Formula; Symmetry; System; Theory; Remark; Result; observed
Ca4DyO(BO3)3; Cm; (0 1 0) facet, atoms: as cut; band alignment in G0W0 (on r2SCAN's bands); "from the mean of two faces 1.5 eV apart; 4f levels left out"; "ionisation energy by G0W0 8.24 eV; electron affinity by G0W0 0.81 eV"; -
HoCrO4Br; C2/m; (001) surface; band alignment in G0W0 (on r2SCAN's bands); 4f levels left out; ionisation energy by G0W0 7.88 eV; -
KMgSb; P4/nmm; (001) surface; band alignment in G0W0 (on r2SCAN's bands); -; "ionisation energy by G0W0 3.16 eV; electron affinity by G0W0 at the most stable face 0.69 eV"; -
PbTi2O6; Pbcn; (3 1 1) facet; band alignment in G0W0 (on r2SCAN's bands); about 0.6 eV less on a face of like energy; "ionisation energy by G0W0 8.50 eV; electron affinity by G0W0 at the most stable face 5.21 eV"; -
chalcopyrite CdSiAs2; I-42d; (110) surface; band alignment in G0W0 (on r2SCAN's bands); -; "ionisation energy by G0W0 5.75 eV; electron affinity by G0W0 4.17 eV; margin for making hydrogen at pH 7 by G0W0 -0.14 eV; margin for making oxygen at pH 7 by G0W0 0.50 eV; limiting margin for splitting neutral water by G0W0 at the most stable face -0.14 eV"; CdSiAs2 (chalcopyrite, I-42d): electron affinity = 3.85 eV
MgAs2O6; P-31m; (10-12) facet; band alignment in G0W0 (on r2SCAN's bands); -; "ionisation energy by G0W0 9.93 eV; electron affinity by G0W0 3.68 eV"; -
lithium hexafluoroniobate; R-3; (01-12) facet; band alignment in G0W0 (on r2SCAN's bands); -; "ionisation energy by G0W0 13.09 eV; electron affinity by G0W0 at the most stable face 3.26 eV"; -
RbSmGeSe4; P212121; (0 0 1) facet; band alignment in G0W0 (on r2SCAN's bands); 4f levels left out; "ionisation energy by G0W0 4.83 eV; electron affinity by G0W0 1.67 eV; margin for making hydrogen at pH 7 by G0W0 2.36 eV; margin for making oxygen at pH 7 by G0W0 -0.42 eV; limiting margin for splitting neutral water by G0W0 at the most stable face -0.42 eV"; -
calcium thiogallate; Cccm; (0 1 1) facet; band alignment in G0W0 (on r2SCAN's bands); -; "ionisation energy by G0W0 7.77 eV; electron affinity by G0W0 at the most stable face 3.39 eV"; -
Ruddlesden–Popper Ba3Zr2O7; -; (0 0 1) facet, atoms: as cut; band alignment in G0W0 (on r2SCAN's bands); -; "ionisation energy by G0W0 5.44 eV; electron affinity by G0W0 0.22 eV"; -
Ta3TeI3Br4; P3m1; (0001) facet; band alignment in G0W0 (on r2SCAN's bands); from the mean of two unlike faces; "ionisation energy by G0W0 5.70 eV; electron affinity by G0W0 at the most stable face 4.25 eV"; -
ordered Mg0.4Cd0.6Te0.2S0.8; I-4m2; (1 0 0) facet; band alignment in G0W0 (on r2SCAN's bands); -; "ionisation energy by G0W0 6.41 eV; electron affinity by G0W0 at the most stable face 4.18 eV"; -
Ga2SiTe; I-42d; (110) surface; band alignment in G0W0 (on r2SCAN's bands); -; "ionisation energy by G0W0 5.52 eV; electron affinity by G0W0 at the most stable face 3.96 eV"; -
β-Al2TiO5; Cmcm; (011) surface; band alignment in G0W0 (on r2SCAN's bands); -; "ionisation energy by G0W0 8.48 eV; electron affinity by G0W0 2.74 eV"; -
tetradymite Bi2Te2S; -; (0001) facet; band alignment in G0W0 (on r2SCAN's bands); -; "ionisation energy by G0W0 5.61 eV; electron affinity by G0W0 4.92 eV; barrier for holes from CdTe by G0W0 at the most stable face -0.68 eV; limiting barrier from CdTe by G0W0 -0.68 eV; barrier for electrons from CdTe by G0W0 at the most stable face -0.43 eV"; -
Pb3(BO3)2; C2/m; (0 0 1) facet; band alignment in G0W0 (on r2SCAN's bands); -; "ionisation energy by G0W0 6.43 eV; electron affinity by G0W0 at the most stable face 2.06 eV"; -
Pr2Sn2O7; Fd-3m; (211) surface; band alignment in G0W0 (on r2SCAN's bands); "a learned potential puts a cut that couldn't be used 0.40 J/m² lower; 4f levels left out"; "ionisation energy by G0W0 7.53 eV; electron affinity by G0W0 at the most stable face 2.55 eV"; -
rhombohedral germanium telluride; -; (01-15) facet; band alignment in G0W0 (on r2SCAN's bands); -; "ionisation energy by G0W0 5.09 eV; electron affinity by G0W0 4.35 eV; barrier for holes from CdTe by G0W0 at the most stable face -1.20 eV; limiting barrier from CdTe by G0W0 -1.20 eV; barrier for electrons from CdTe by G0W0 at the most stable face 0.14 eV"; GeTe (R3m): electron affinity = 4.2 eV (2e+20 carriers per cm³, from Al-Al2O3-GeTe junction, tunnelling)
ScSbS3; P21/m; (001) surface; band alignment in G0W0 (on r2SCAN's bands); -; "ionisation energy by G0W0 6.33 eV; electron affinity by G0W0 at the most stable face 4.63 eV"; -
Ca4Bi2O; I4/mmm; (0 0 1) facet; band alignment in G0W0 (on r2SCAN's bands); -; "ionisation energy by G0W0 4.59 eV; electron affinity by G0W0 2.61 eV; barrier for holes from GaAs by G0W0 at the most stable face -1.14 eV; limiting barrier from GaAs by G0W0 -1.14 eV; barrier for electrons from GaAs by G0W0 at the most stable face 1.55 eV"; -
MgAs2; I4122; (1 1 0) facet; band alignment in G0W0 (on r2SCAN's bands); -; "ionisation energy by G0W0 5.29 eV; electron affinity by G0W0 at the most stable face 3.57 eV"; -
Na2AsSe2S; C2/m; (1 1 0) facet; band alignment in G0W0 (on r2SCAN's bands); the crystal distorts in a learned potential; "ionisation energy by G0W0 6.30 eV; electron affinity by G0W0 at the most stable face 3.60 eV"; -
magnesium sesquicarbide; C2/m; (0 1 0) facet; G₀W₀@r2SCAN, with the vacuum from r2SCAN; -; "ionisation energy by G0W0 5.00 eV; electron affinity by G0W0 2.21 eV"; -
K2LiAlP2; Ibam; (010) surface; band alignment in G0W0 (on r2SCAN's bands); -; "ionisation energy by G0W0 2.74 eV; electron affinity by G0W0 -0.49 eV"; -